Calculations on an Au interstitial defect (Au$_{i}$) in ordered Mg$_{0.75}$Cd$_{0.25}$Te [P$\bar{4}$3m] (ordered phase of the alloy) with DD-RSH-CAM yield a shortest Au–Te separation, defect charge +1 of 2.73 angstrom.